Calculated properties

Compound  Space group  Case  Method  Remark  Result
ScInN2  C2/c  neutral vacant N site (next to 4 In and 2 Sc), 32-atom cell, chemical potentials of the pure elements  MS1  doubtful: it includes the strain energy of another functional's geometry  formation energy 2.20 eV
Be2Hf(11-20) surface  P6/mmm  slab thickness = 9.4 Å  TM  -  density of states within about 0.2 eV of the Fermi level 0.944 states/eV per atom
B2NP  Pmc21  (110) surface, 7.5 Å film  PBEsol+D3(BJ)  doubtful: it includes the strain energy of another functional's geometry  surface energy 1.06 J/m²
Sr2Ir4GeSb3  P-4m2  neutral Ge-on-Ir antisite (site 3 of 3), 30-atom cell, from the pure elements  PET-MAD-S 1.6 (machine-learned potential)  -  formation energy 1.18 eV
ScZrGa4(010) surface  Imm2  slab thickness = 13.1 Å  rev-vdW-DF2  -  density of states within about 0.2 eV of the Fermi level 0.569 states/eV per atom
ilmenite-type ZnSiO3  R-3  Na substituting for Zn, 1 in 8  DFT-r2SCAN  -  lattice constant a 4.756 Å; lattice constant c 13.84 Å; mean distance from the doped site to its 3 nearest neighbours 2.115 Å; change in volume per atom 0.807 %
AcRhH6  R-3m  Ni replacing Rh, 1 of 4 replaced  BLYP  doubtful  net spin moment of the cell 0.221 μB; largest spin moment on one atom 0.062 μB
K2CdSiTe4  I-42m  -  DFT-r2SCAN  -  electron effective mass 0.37 electron masses
La3CrAlS7  P63  neutral O interstitial, 24-atom cell, chemical potentials of the pure elements  DFT-HSE06  doubtful: it includes the strain energy of another functional's geometry  formation energy -0.97 eV
RhAg2In  P4/mmm  -  DFT-r2SCAN  -  lattice constant a 3.937 Å; lattice constant c 4.375 Å
Cd4Zn4S7Te  Pm  Li replacing Zn (site 1 of 4), 1 of 8 replaced  DFT-r2SCAN  -  lattice constant a 9.745 Å; lattice constant b 3.941 Å; lattice constant c 9.721 Å; mean distance from the doped site to its 4 nearest neighbours 2.409 Å; change in volume per atom -0.281 %
Hf6Ni2CO  C2/m  -  DFT-HSE06  -  calculated band gap 0.00 eV